Calculated properties

Ti diffusion along the coincidence interface of Ru(0001) with Si-terminated 3C-SiC(111) (commensurate 4:3 interface supercell, rotated 30°, SiC strained 1.4%/1.4%) was studied in RPBE (remark: the same calculation in r2SCAN missed its lab check; an idealized interface), where its excess energy of Ti on a substitutional site over the most favorable Ti configuration there equals 0.00 eV, its energy of the Ti–vacancy complex on Ru sites above the most stable Ti configuration there equals 1.94 eV and its ΔE of the Ti interstitial or interstitialcy vs. the most stable Ti configuration there equals 3.16 eV.
A Ga atom (bonded to 4 O; 3.67 Å from the defect) at interstitial H (charge -1; as a hydroxyl; nearest metals In at 2.5 Å, In at 2.5 Å, Zn at 2.5 Å, In at 2.8 Å and In at 3.0 Å) in In-Ga-Zn oxide (amorphous, 4:1:1 metal atomic ratio) was studied in r2SCAN (remark: not checked against measurements; a learned potential made the glass; metals trap two of the electrons, and in HSE06 such forms are almost never as stable as charge +1; includes a lasting rearrangement of the glass; without the cell's charged background, about 0.2 eV higher per unit of positive charge; with the core hole its sign may differ), where its Ga 1s XPS binding energy shift (initial-state approximation) referenced to the mean of all Ga sites in the defect-free film equals 0.23 eV and its initial-state Ga 1s core-level binding energy shift relative to the same atom in the defect-free structure equals 0.09 eV.
Within ωB97M-V/SMD//B3LYP-D4, the aqueous cleavage of the Si-O bond of Si(OH)3-OC2H5 (a cluster model of deposited SiO2) by HF with H3O⁺ (3 more waters included explicitly, 1 mol dm⁻³ etchant with its components already associated, proceeds associatively) (remark: this method missed its lab check; the change with temperature is unreliable) is found to have a Gibbs energy of activation at 80 °C taken as the largest increase from the reactants or any preceding minimum of 71.5 kJ mol⁻¹ and a log10(k_Eyring/s⁻¹) per bond at 80 °C with 1 mol/L pre-associated etchant of 2.3.
carbon substituted for silicon near the interface of Al2O3 with the (0001) face of 4H-SiC (interface 2: Al2O3 on C-face 4H-SiC(000-1), depth in SiC: 0.6 Å, nearest neighbors of site: 4 C) was studied in r2SCAN (remark: one site in one model; includes a wider rearrangement of the stack; not converged with the cell's size; the same calculation in HSE06 missed its lab check), where its thermodynamic charge-state transition energy (-1/-2) measured from the valence band top of 4H-SiC equals 2.48 eV.
Within HSE06, an Ir dopant on a Ge site in rutile germanium(IV) oxide (charge +1, spin 1, about D2h symmetry, nucleus: Ge with 6 O at 1.87 to 1.95 Å, 3.47 Å from the atom with the most spin, mean of 4 alike) (remark: the isotropic part lacks core polarization) is found to have a principal HFCC A(⁷³Ge), smallest in magnitude of 0.88 MHz, a ⁷³Ge principal hyperfine coupling constant of intermediate magnitude of 0.94 MHz and a ⁷³Ge A-tensor eigenvalue of largest magnitude of 0.98 MHz.
Within HSE06, F on O's site next to Sr on Zr's site in monoclinic ZrO2 in P21/c (charge 0, spin 1/2, on the O site with 3 Zr at a mean 2.09 Å, about C1 symmetry, nucleus: O with 2 Zr at 2.05 to 2.12 Å, 1 O at 2.09 Å and 1 Sr at 2.38 Å, with the most spin) (remark: this charge is never the stable one) is found to have a l = 1 component of the spin population in the atom's PAW sphere of 0.479 electrons.
Within r2SCAN, Mn interstitial migration in gallium monoarsenide (path: the lowest for long-range travel, charge +1) (remark: a rival form or path lies close; this method missed its lab check) is found to have a pressure derivative of the migration barrier, dE_m/dP of 2.3 Å³, a biaxial strain sensitivity of the activation energy for migration, (001) plane, tension positive, signed minimum over orientations of -18 meV/%, a biaxial strain sensitivity of the activation energy for migration, (001) plane, tension positive, signed maximum over orientations of 0 meV/%, a (∂Em/∂ε)_min over orientations, uniaxial stress along [110], tension positive of -24 meV/% and a maximum strain derivative of the migration barrier over orientations, uniaxial stress along [110] (tensile strain positive) of 23 meV/%.
Within r2SCAN with a full core hole, an O atom (of a hydroxyl; neighbours Ga at 1.88 Å (which has 5 O), Ga at 1.88 Å (4 O); H at 0.971 Å; 0.97 Å from the defect) at interstitial H (charge +1; as a hydroxyl; nearest metals Ga at 2.4 Å, Ga at 2.5 Å, Ga at 2.7 Å, Ga at 2.7 Å and In at 3.5 Å) in amorphous indium-gallium oxide (1:5 In:Ga) (remark: such values missed their lab check; a learned potential made the glass; includes a lasting rearrangement of the glass) is found to have a chemical shift of the O K absorption edge onset vs. the same atom with the defect absent of 2.74 eV and a shift in the center of gravity of the O K-edge absorption relative to the same atom without the defect of 1.09 eV.
zirconium in place of an tungsten atom in amorphous W64B20N16 (averaged over sites) was studied in r2SCAN (remark: not checked against measurements; a learned potential made the glass; some hops differ from the host atom's; sites were chosen for an easy hop of the host's atom), where its binding energy of the solute–V_W pair at neighbouring sites (positive = bound) equals 0.72 eV.
gaseous Ge(SiH3) (name: (silyl)germanium) was studied in binary-encounter-Bethe (BEB) theory on G0W0 levels//ωB97X-D3(BJ) (remark: this method missed its lab check), where its maximum total EI cross section equals 9.64 Å².
Within r2SCAN+rVV10, trisilylamine adsorbed on α-cristobalite SiO2(101) with 4.9 Si-CH3 per nm² (0.61 intact molecules per nm²) is found to have a net charge of the adsorbed species by Bader partitioning of 0.01 e and a VL shift upon adsorption of 0.05 eV.
Within r2SCAN+rVV10//rev-vdW-DF2, dissociation of adsorbed SiH2I2 into SiH2I* and I* on Si-terminated WSi2(112) (tetragonal phase) bearing 9.6 CO per nm² (1.24 nm² surface supercell) (remark: the same calculation in rev-vdW-DF2 missed its lab check on clean surfaces' barriers; the surface itself rearranges; the layer rearranges into a lower form than its reference; an adsorbed state may be short-lived; the layer has a lower arrangement that the search missed; the barrier may be too high, as the path starts above the reactants' lowest state; counts from the reactant's rearranged layer; the top may be too high, as its layer is in a higher form than the reactant's; the search may have missed a lower arrangement of the layer; may include a further rebuilding of the surface; the layer is metastable; only an estimate, as no saddle converged) is found to have an activation energy (Ea) relative to the adsorbed reactant state of 1.93 eV and a transition-state energy relative to the separately adsorbed products of 3.78 eV.
Within rev-vdW-DF2, the band of the bend of SiH bonded to four Mo (the higher in wavenumber of 2 such; one mode per cell) at the reacting site after the step SiH2Cl* → SiH2* + Cl* (earlier: SiH2Cl2 dissociates at its bond to Cl) on adsorbate-free Mo(110) (1.1 nm² supercell) (remark: such values missed their lab check in r2SCAN+rVV10; the product may have lower forms) is found to have a harmonic wavenumber of 566 cm⁻¹.
Within r2SCAN-D4 on a saddle from the learned potential OrbMol-v2, the oxidative addition Ru(C6H6)(g) + GeH4(g) → RuH(C6H6)(GeH3)(g) (remark: not checked against measurements; DFT didn't confirm this saddle) is found to have a singlet transition-state energy without ZPE relative to the free reactants of 32.6 kJ mol⁻¹.
Within DD-PBE0, interstitial F in amorphous In2O3 (at a site where it rests at charge -1 as a fluoride ion, with F bonded to In at 2.30 Å, In at 2.33 Å, In at 2.35 Å, Fermi level at the conduction band minimum, against ½F2) (remark: a learned potential made the glass; not checked against measurements; one site in one model) is found to have an E^f (q = -1) of -2.87 eV.
a single adatom of Pd at a step of type A (square microfacet) on Al(111) was studied in transition-state theory on RPBE with r2SCAN+rVV10's prefactor (remark: the same calculation in r2SCAN+rVV10 missed its lab check on barriers; the adatom is metastable, as it's lower once it enters or rearranges the surface; only a scale, as the barrier is under 3 kT), where its intralayer hop rate per path on the terrace, 100 °C equals 2.1e+11 s⁻¹, its intralayer hop rate per path on the terrace, 250 °C equals 4.3e+11 s⁻¹ and its intralayer hop rate per path on the terrace, 400 °C equals 6.4e+11 s⁻¹.